First-principles data

step RuCl₄* + H* → RuCl₃* + HCl* on Ru(0001) with a preadsorbed H coverage of 11.8 nm⁻², surface cell area 1.02 nm² by rev-vdW-DF2 (remark: the barrier may be too high, as the path starts above the reactants' lowest state; the barrier may be too low, as DFT didn't follow the whole path; DFT didn't follow the whole path) => Ru-Cl separation at the saddle point for the dissociating bond 2.57 Å, forming Cl-H bond distance at the TS 1.60 Å, imaginary frequency of the transition state (magnitude, rigid slab) 758 cm-1, net Bader charge of the adsorbate at the transition state -0.72 e, change in forward activation energy on including zero-point energy -0.12 eV